DFT results

- Si in place of one Mo atom 1.1 Å below the Si-terminated tetragonal MoSi2(112) surface, Si relaxes off the site: r2SCAN+rVV10 on rescaled rev-vdW-DF2 geometries (remark: the same calculation in rev-vdW-DF2 missed its lab check on pure metals; a host atom moved far off its site) substitutional energy of Si at the Mo site (μ_Si and μ_Mo from the pure solids) 3.54 eV, ΔE$_{seg}$ (this site minus the equivalent site at 5.0 Å depth) -1.09 eV
- substitutional W at the Si site 4.4 Å below the Co/Si-terminated CoSi(100) surface: r2SCAN+rVV10 on rescaled rev-vdW-DF2 geometries (remark: the same calculation in rev-vdW-DF2 missed its lab check on pure metals; the slab may have a lower magnetic state; the clean slab may be magnetic) substitutional energy of W at the Si site (μ_W and μ_Si from the pure solids) 2.40 eV
- Cu on Ta's site in amorphous Ru37Ta37N26, mean over sites: RPBE on r2SCAN geometries (remark: not checked against measurements; a learned potential made the glass; only 2 sites gave a value) substitutional formation energy referenced to bulk Cu and bulk Ta 2.16 eV
- Ti substituting for one Rh atom at a depth of 5.2 Å in Rh(110): RPBE on rescaled rev-vdW-DF2 geometries (remark: the same calculation in rev-vdW-DF2 missed its lab check on pure metals) substitutional energy of Ti at the Rh site (μ_Ti and μ_Rh from the pure solids) -2.42 eV
- Sb substituting for one Al atom in the outermost atomic layer of Al-terminated Al$_{3}$Ti(110): r2SCAN+rVV10 on rescaled rev-vdW-DF2 geometries (remark: the same calculation in rev-vdW-DF2 missed its lab check on pure metals) reaction energy of Sb-for-Al substitution by SbH$_{3}$ gas, with 3/2 H$_{2}$(g) and solid Al as by-products -2.19 eV, ΔE$_{seg}$ (this site minus the equivalent site at 5.4 Å depth) -1.13 eV
- Mg-substituted tetragonal WSi$_{2}$(112) (Si-terminated, one Si → Mg, site depth 2.5 Å): rev-vdW-DF2 (remark: this method missed its lab check on pure metals) substitutional energy of Mg at the Si site (μ_Mg and μ_Si from the pure solids) 1.39 eV, ΔE$_{seg}$ (this site minus the equivalent site at 4.4 Å depth) -0.03 eV
- F substituting for one Ru atom 0.8 Å beneath the stepped Ru(10$\bar{1}$5) surface, relaxed F position: off-site: BEEF-vdW on rescaled rev-vdW-DF2 geometries (remark: the same calculation in rev-vdW-DF2 missed its lab check on pure metals; metastable, as the impurity lies lower away from the site) formation energy of substitutional F on the Ru site relative to HF(g) − 1/2 H$_{2}$(g) and Ru(s) 1.01 eV, ΔE$_{seg}$ (this site minus the equivalent site at 3.9 Å depth) -3.33 eV
- W_Ni in δ-Ni$_{2}$Si(100) (Ni-terminated, 4.4 Å below the surface), indices refer to a cell with b < a < c: BEEF-vdW on rescaled rev-vdW-DF2 geometries (remark: the same calculation in rev-vdW-DF2 missed its lab check on pure metals; the clean slab may be magnetic) E$_{sub}$ (W from W(s), Ni to FM Ni(s)) 1.47 eV